Calculated properties

* YSi2TaO8 (space group I-4), neutral Si vacancy (site 1 of 2), 24-atom cell: GGA-PBEsol net spin magnetic moment per cell 3.999 μ_B, maximum atom-resolved spin moment 0.569 μ_B
* zinc metasilicate (space group No. 72), In on the Si site (In$_\text{Si}$), In doping level: 12.5%: GGA-PBEsol (remark: doubtful: the moment doesn't fit the electron count, so bands are partly filled on this k-mesh) net spin magnetic moment per cell 0.845 μ_B, maximum atom-resolved spin moment 0.180 μ_B
* Zn$_{3}$CdO$_{4}$ (space group No. 156), neutral Cd vacancy (V$_\text{Cd}$) (site 2 of 2), 48-atom host supercell: GGA-PBE (remark: doubtful: the moment doesn't fit the electron count, so bands are partly filled on this k-mesh) net spin magnetic moment per cell 1.75 μ_B, maximum atom-resolved spin moment 0.371 μ_B
* PbFCl-type BaFBr, neutral F vacancy (V$_\text{F}$), 24-atom host supercell: GGA-PBEsol (remark: doubtful) net spin magnetic moment per cell 0.999 μ_B
* B20 iron monosilicide, P on the Si site (P$_\text{Si}$), P doping level: 25%: GGA-PBE net spin magnetic moment per cell 1 μ_B, maximum atom-resolved spin moment 0.295 μ_B
* ZnMgSSe (space group No. 156), neutral Mg vacancy (V$_\text{Mg}$) (next to 1 S and 3 Se), 48-atom host supercell: AM05 (remark: doubtful: the moment doesn't fit the electron count, so bands are partly filled on this k-mesh) net spin magnetic moment per cell 0.918 μ_B, maximum atom-resolved spin moment 0.204 μ_B
* Ga$_{4}$SbAs$_{3}$ (space group No. 215), neutral Sb vacancy (V$_\text{Sb}$), 32-atom host supercell: r²SCAN (remark: doubtful) net spin magnetic moment per cell 0.308 μ_B, maximum atom-resolved spin moment 0.019 μ_B
* GeSiCSn (space group No. 31), neutral Sn vacancy (V$_\text{Sn}$), 32-atom host supercell: mBJ (remark: doubtful: the moment doesn't fit the electron count, so bands are partly filled on this k-mesh) net spin magnetic moment per cell 0.518 μ_B, maximum atom-resolved spin moment 0.202 μ_B